Computed values

Within r²SCAN+rVV10, the reaction O-SiH2Me* + O3 → O-SiH2(OOOMe)* (oxidant's insertion; following O-H* + SiH3Me → O-SiH2Me* + H2; the grafted Si is bonded to one O of the surface) on SiO2(101) surface (α-cristobalite) bearing 4.9 OH/nm² as single silanols (1.63 nm² cell) (remark: not checked against measurements; a lower path may exist; one determinant describes ozone poorly) is found to have an activation energy from the adsorbed state of 0.71 eV, an ETS relative to separated reactants of 0.38 eV, an energy barrier of the reverse step of 3.43 eV and an energetic span δE, max(Ej − Ei) with state j after state i of 0.71 eV.

The reaction N-H* + N-Ti(OiPr)3* → (N)2Ti(OiPr)2* + iPrOH (later ligand exchange; following N-H* + Ti(OiPr)4 → N-Ti(OiPr)3* + iPrOH; the grafted Ti is bonded to one NH of the surface) on NH2/NH-terminated β-Si3N4(0001) (6.0 and 6.0 nm⁻², respectively) (1.50 nm² cell) was studied in rev-vdW-DF2//r²SCAN+rVV10 (remark: r2SCAN+rVV10 missed its lab check on barriers; may be largely strain), where its Ea equals 1.08 eV, its transition-state energy relative to the adsorbed products equals 0.20 eV and its overall activation energy (maximum energy increase from any state to any later state, including desorption) equals 1.46 eV.

Within ωB97M-V//r²SCAN+rVV10 with a CCSD(T) cluster correction, the reaction GeH3SiH3(g) + H* → SiH3* + GeH4(g) (exchange with a surface group; the molecule's Si atom gives one of its own H atoms to the leaving group, and takes the surface's) at a surface Ge atom on Ge(001)-2x1:H (2.56 nm² cell) (remark: not checked against measurements; a higher saddle may lie on the way; a lower path may exist) is found to have an activation energy from the adsorbed state of 2.41 eV, an ETS relative to separated reactants of 1.91 eV, a barrier for the back reaction of the adsorbed products of 2.47 eV and an overall activation energy, largest rise from any state to a later one, with desorption included of 2.41 eV.

The reaction O-H* + WF6 → O-WF5* + HF (first ligand exchange) on chlorinated α-Al2O3(0001) carrying 5.1 terminal Cl and 5.1 μ-OH groups per nm² (1.37 nm² cell) was studied in rev-vdW-DF2//r²SCAN+rVV10 (remark: r2SCAN+rVV10 missed its lab check on barriers; a higher saddle may lie on the way; a lower path may exist; other bonds change too), where its reaction barrier measured from an intermediate equals 2.92 eV, its TS energy relative to isolated reactants equals 2.49 eV, its reverse reaction barrier, measured from an intermediate equals 2.43 eV and its overall activation energy (maximum energy increase from any state to any later state, including desorption) equals 2.92 eV.

Within HSE06-D3(BJ)//r²SCAN+rVV10, the reaction H(g) + SiH2Cl* → SiH2* + HCl(g) (abstraction by a radical) at a surface C atom on otherwise H-passivated C(111) diamond surface (a neighbouring C bears H, 0.88 nm² cell) (remark: r2SCAN+rVV10 missed its lab check on barriers) is found to have an activation energy from the adsorbed state of 0.51 eV, an ETS relative to separated reactants of 0.48 eV, a barrier for the back reaction of the adsorbed products of 0.62 eV and an overall activation energy, largest rise from any state to a later one, with desorption included of 0.51 eV.

The reaction O-H* + InMe3 → O-InMe2* + CH4 (first ligand exchange) on Si(111), with one OH on each top Si atom (1.15 nm² cell) was studied in RPBE//r²SCAN+rVV10 (remark: r2SCAN+rVV10 missed its lab check on barriers), where its activation energy from the adsorbed state equals 0.61 eV, its TS energy relative to isolated reactants equals 0.75 eV, its transition-state energy relative to the adsorbed products equals 1.53 eV and its overall activation energy (maximum energy increase from any state to any later state, including desorption) equals 0.75 eV.

The reaction Ge-Ge + H2S → Ge-SH + H-Ge of one molecule with one Ge-Ge bond in GeSe (amorphous) (at one 2.72 Å bond picked as typical, with the attacked Ge bonded to 2 Se and 1 Ge, and the leaving Ge to 2 Se and 2 Ge at angles of 114°, 115° and 127° to the bond) was studied in r²SCAN on r²SCAN+rVV10 geometries (remark: barely checked against measurements; a learned potential made the glass; other bonds change too; probably about 0.2 eV too low, to judge by coupled cluster on molecules), where its activation energy relative to the molecule's lowest-energy state next to the bond equals 0.29 eV.

The etch step (*Ge)2(*GeH)Si(OH) + H2O(g) + H2O(g) → (*Ge)2Si(OH)2 + *GeH2 + H2O(g) (H2O breaking the Si-Ge dimer bond, with a second H2O as the proton's relay) on Si0.5Ge0.5(100) with Si–OH and Ge–H on every dimer, alternating between the two sides of the row (at the Si that starts bonded to O at 1.66, Ge at 2.39, Ge at 2.39 and Ge at 2.46 Å, whose 2.46 Å bond breaks, 1.22 nm² cell) was studied in RPBE//r²SCAN+rVV10 (remark: r2SCAN+rVV10 missed its lab check on barriers; a higher saddle may lie on the way; one random arrangement of the alloy), where its activation energy from the adsorbed state equals 1.39 eV, its TS energy relative to isolated reactants equals 0.83 eV and its transition-state energy relative to the adsorbed products equals 1.15 eV.

The ligand transfer F* + Si(CH3)3(NMe2) → NMe2* + SiF(CH3)3, which hands NMe2 to a top In atom (originally bonded to 6 F) on InF3 surface with (01-12) orientation (1.17 nm² cell) was studied in rev-vdW-DF2//r²SCAN+rVV10 (remark: r2SCAN+rVV10 missed its lab check on barriers; a lower path may exist), where its activation energy from the adsorbed state equals 0.81 eV, its transition state energy with respect to the separated reactants equals -0.09 eV and its ETS − E_products(ads) equals 0.61 eV.

Within rev-vdW-DF2//r²SCAN+rVV10, the reaction SiH3* + H* → SiH2* + H2(g) (elimination from an adsorbed fragment; the group's H leaves with the other site's H) at the two atoms of one dimer (Si-SiH3 and Si-H) on otherwise H-covered 3C-SiC(001)-2×1 (1.52 nm² cell) (remark: not checked against measurements) is found to have an Ea of 2.63 eV.

The reaction AsH2C(CH3)3(g) + Cl* → AsHC(CH3)3* + HCl(g) (exchange with a surface group; the molecule's H atom bonds to the surface group's Cl atom, and the rest of the molecule stays on the surface) at a surface In atom on otherwise adsorbate-free InP(110) surface (a neighbouring P bears H, 1.47 nm² cell) was studied in RPBE//r²SCAN+rVV10 (remark: not checked against measurements; no saddle was found), where its activation energy from the adsorbed state equals 1.19 eV.

The reaction O-H* + O-AlMe(OiPr)* → (O)2Al(OiPr)* + CH4 (later ligand exchange; following O-H* + AlMe2(OiPr) → O-AlMe(OiPr)* + CH4; the grafted Al is bonded to one O and one OH of the surface) on hydroxylated hexagonal-phase La2O3 (0001) (OH coverage = 10.0 nm⁻²) (1.20 nm² cell) was studied in HSE06-D3(BJ)//r²SCAN+rVV10 (remark: r2SCAN+rVV10 missed its lab check on barriers; may be largely strain), where its Ea equals 1.50 eV and its barrier for the back reaction of the adsorbed products equals 1.67 eV.